Computed values

We ran PBEsol on the (110) surface of Ti2Ni3Si4 [Cmce] (7.0 Å film) and found that its surface energy is 2.09 J/m^2.
When the point defect Cl_O in BaP2O4H4 [Ccce] (1-in-16 replacement) is calculated with r2SCAN0, the calculated energy separation between the highest filled and lowest empty states is 3.648 eV, the net spin magnetic moment per cell is 1 μ_B and the largest local spin magnetic moment μ_spin is 0.150 μ_B.
When the (10-10) surface of MnFeSi [P-62m] (5.5 Å film) is calculated with HSEsol, the calculated E_gap is 0.00 eV.
We ran r²SCAN on a neutral Au-on-Sn antisite in AuSnBi [F-43m] (24-atom cell, from the pure elements) (remark: doubtful) and found that its E_form is 0.38 eV.
We ran HISS on a free-standing 2D crystal of HfZrSe3Te [C2/m] (1L nanosheet) and found that its calculated smallest direct gap is 0.918 eV.
When the neutral point defect V_As in arsenic [P-3m1] (36-atom supercell, elemental reference states) is calculated with r2SCAN+D3(BJ), the E_form is 1.88 eV.
We ran PBEsol on the Mn2Rh3Ge (010) surface [Cmmm] (thickness t = 12.8 Å) and found that its DOS near EF (about ±0.2 eV) is 0.613 states/eV per atom, its spin polarization around the Fermi energy is 43.45 % and its largest local spin magnetic moment μ_spin is 3.937 μ_B.
We ran PBEsol on a neutral Eu vacancy in EuRhSi3 [I4mm] (25-atom cell) and found that its average outward breathing displacement of the defect's nearest neighbours is -0.023 Å and its displacement d_max of the most displaced host atom is 0.065 Å.
When the point defect Co_Ni in Ru5Ni [R32] (1-in-4 replacement) is calculated with vdW-DF3-opt1, the DOS near EF (about ±0.4 eV) is 0.988 states/eV per atom.
When the neutral point defect V_Te (site 2 of 8) in WTiMo2Te8 [P1] (24-atom supercell, elemental reference states) is calculated with r²SCAN (remark: doubtful: it includes the strain energy of another functional's geometry), the E_form is 1.38 eV.
We ran PBEsol on a slab cut parallel to the (110) plane of Co4Cu (thickness ≈ 12 Å, indexed as {210} in the underlying cubic cell, Ni substituted for the outermost Co) and found that its ⟨dNN⟩ is 2.396 Å, its thickness excluding van der Waals radii is 10.65 Å and its shortest interatomic distance between a substituted site and the remainder of the film is 2.339 Å.
We ran r2SCAN+D3(BJ)+SOC on LaYSb [P4/nmm] and found that its V/N is 30.9 Å³/atom.
We ran HSE06 on the neutral point defect V_S (4-fold site) in KAuS3 [C2/c] (30 atoms per supercell) and found that its calculated largest energy gap near the Fermi level is 2.350 eV and its calculated energy separation between the highest filled and lowest empty states is 2.350 eV.
We ran r2SCAN+rVV10 on MgVO3 [Cmcm] and found that its largest local spin magnetic moment μ_spin is 0.788 μ_B.
When the neutral point defect V_S in SnGe2STe2 [P3m1] (24 atoms per supercell) is calculated with HSE06, the calculated energy separation between the highest filled and lowest empty states is 0.000 eV.
We ran HSE06 on the Sr2SiF8 (001) surface [C2/m] (thickness t = 8.7 Å) and found that its calculated smallest direct gap is 7.274 eV.
We ran TM on the MgRh3In2 (110) surface [P4/mmm] (thickness t = 6.7 Å) and found that its DOS near EF (about ±0.2 eV) is 0.645 states/eV per atom.
We ran MACE-MPA-0 (machine-learned potential) on Hf4CrN3 [P63/mmc] and found that its c44 is 98.72 GPa and its ν_VRH is 0.279.
When Cu2ZnCl4 [I-42m] is calculated with PBEsol+U, the average electron effective mass is 0.35 m_0.
When CsRbAg2ZrTe4 [P2] is calculated with r2SCAN+rVV10, the calculated largest energy gap near the Fermi level is 1.703 eV and the calculated energy separation between the highest filled and lowest empty states is 1.703 eV.
We ran r²SCAN on Ru3Ir2Ni [P3m1] and found that its DOS near EF (about ±0.2 eV) is 1.015 states/eV per atom.
When the MgHg2Te3 (100) surface [Imm2] (thickness t = 9.2 Å) is calculated with r²SCAN, the ionization potential is 5.47 eV.
We ran PBEsol on the point defect Cl_S (site 2 of 3) in InPS3Se [P1] (1-in-18 replacement) and found that its net spin magnetic moment per cell is 1 μ_B and its largest local spin magnetic moment μ_spin is 0.213 μ_B.
When the neutral point defect Au_Zn in Y4Au3Zn [P4/mmm] (32-atom supercell, elemental reference states) is calculated with PET-MAD-S 1.6 (machine-learned potential), the E_form is -1.04 eV.